With DFT (PBEsol), we obtain for ordered Mg0.5Zn0.5O [Pm, No. 6] a length of lattice vector a of 5.630 angstrom, a lattice parameter b of 3.265 angstrom, a lattice parameter c of 10.30 angstrom, a D_calc of 4.270 g/cc, a mean nearest-neighbour (NN) spacing of 1.968 angstrom and an angle β between the conventional lattice vectors a and c of 90.02 degrees.
Calculations on a two-dimensional structure of GeBiSbTe4 (isotropic in-plane strain of +3%) with GLLB-SC yield a conduction-band effective mass of 0.11 mₑ.